First-principles data

Within HSE06 on r2SCAN geometries, a Ga atom (bonded to 4 O; 3.28 Å from the defect) at interstitial H (charge +1; as a hydroxyl; nearest metals Ga at 2.4 Å, In at 2.7 Å, Ga at 3.3 Å, Zn at 3.5 Å and Ga at 3.7 Å) in low-density a-InGaZnO₄ (ρ = 4.75 g/cm³) (remark: such values missed their lab check; a learned potential made the glass) is found to have a quadrupole coupling C_Q of ⁷¹Ga of -9.2 MHz.